reaction MoHCp(CO)3* → MoH(cyclo[CCHCHCHCH])(CO)3* + H* on Mo(110) precovered with 9.1 CO per nm², supercell area of 1.75 nm² by RPBE//rev-vdW-DF2 (remark: the barrier may be too high, as the path starts above the reactants' lowest state; a lower path, on which other bonds change too, may exist; any barrier to entering the layer is left out) → TS energy vs. gas-phase reactant 2.61 eV
the reaction Ir(C2H4)2(acac)* → Ir(C2H4)2* + acac* on Ir(111) precovered with 5.6 NH per nm², 1.61 nm² cell, acac: acetylacetonate by RPBE//rev-vdW-DF2 (remark: the layer has a lower arrangement that the search missed; the search may have missed a lower arrangement of the layer) → TS energy vs. gas-phase reactant 2.17 eV, transition-state destabilisation relative to the clean surface, both energies referenced to the gas (positive = less stable) 1.52 eV
the reaction Ru(PhEt)(chd)* → Ru(PhEt)* + chd* on Ru(0001) precovered with 7.5 O per nm², 1.59 nm² cell, PhEt: ethylbenzene, chd: 1,3-cyclohexadiene by RPBE//rev-vdW-DF2 (remark: the path may rise further; any barrier to entering the layer is left out; only an estimate, as no saddle converged) → TS energy vs. gas-phase reactant 2.08 eV
surface reaction (CH₃)₃CNH₂(ads) → CH₃C(CH₂)(CH₃)NH₂(ads) + H(ads) on Cp-covered Rh(111) (1.9 Cp nm⁻²), supercell area of 1.57 nm² by optB88-vdW//rev-vdW-DF2 (remark: the same calculation in rev-vdW-DF2 missed its lab check on clean surfaces' barriers; any barrier to entering the layer is left out) → TS energy vs. gas-phase reactant -0.46 eV
Al–(Me-amd) bond cleavage in Al(Me-amd)I2* on Al-terminated NiAl(100), giving AlI₂* + Me-amd*, Me-amd: N,N'-dimethylacetamidinate by RPBE//rev-vdW-DF2 (remark: the surface itself rearranges; only an estimate, as no saddle converged; further bonds break past the saddle) → TS energy vs. gas-phase reactant -0.39 eV
reaction Co(Me-amd)2* → Co(CH3NC(CH3)NCH2)(Me-amd)* + H* on Co/Si-terminated CoSi(100) precovered with 3.8 I per nm², 1.56 nm² cell, Me-amd: N,N'-dimethylacetamidinate by RPBE//rev-vdW-DF2 (remark: the barrier may be far too high, as the path may not begin at the reactant's lowest pose; the search may have missed a lower arrangement of the layer; any barrier to entering the layer is left out) → TS energy vs. gas-phase reactant 0.92 eV
the reaction SiH3CH3* → CH3* + SiH3* on Si-terminated NbSi2(10-12) precovered with 7.8 CH3 per nm², 1.53 nm² cell by r²SCAN+rVV10//rev-vdW-DF2 (remark: the same calculation in rev-vdW-DF2 missed its lab check on clean surfaces' barriers; the barrier may be far too high, as the path may not begin at the reactant's lowest pose; the surface itself rearranges; the layer rearranges into a higher form than its reference, and a lower one may exist; may include a further rebuilding of the surface; only an estimate, as no saddle converged) → TS energy vs. gas-phase reactant 1.19 eV